Simulation summary

| compound | symmetry | method | remark | ΔH_f [eV/atom] |
|---|---|---|---|---|
| Cu3In2FeS6 | C2 | HSE06 | not the ground state; doubtful: it includes the strain energy of another functional's geometry | -0.59 |
| ordered Cs0.75Rb1.25Te | Pm | PET-OMat-S+D3(BJ) (machine-learned potential) | - | -1.01 |
| GaTi4C2As | P-6m2 | SOGGA | - | -0.90 |
| MoV5N6 | P-62m | PBEsol | - | -1.26 |
| SnTiS2Te2 | P3m1 | optPBE-vdW | - | -0.61 |
| K2Fr4I5Br | C2/m | r2SCAN+D3(BJ) | - | -1.92 |
| Fe2Ag2TeS3 | C2 | MACE-MPA-0 (machine-learned potential) | not the ground state | -0.11 |
| Rb4KH5 | R-3m | LDA | doubtful: it includes the strain energy of another functional's geometry | -0.28 |
| Rb4K2Au4BrCl | Imm2 | mBEEF | - | -0.94 |
| InAgPt2 | P4/mmm | MS1 | - | -0.30 |
| Sc2CF2 | P-3m1 | RPA@r2SCAN | - | -2.62 |
| Cs2Ga2BrCl5 | P1 | LDA | doubtful: it includes the strain energy of another functional's geometry | -1.63 |
| SnAuBa | P63/mmc | HSE06 | doubtful: it includes the strain energy of another functional's geometry | -0.70 |
| LiYNa2I5Br | P1 | PET-OMat-S (machine-learned potential) | - | -1.51 |
| Ga2HfMg | P4/mmm | r2SCAN | - | -0.37 |
| W2YSi2C | P4/mmm | r2SCAN | - | -0.40 |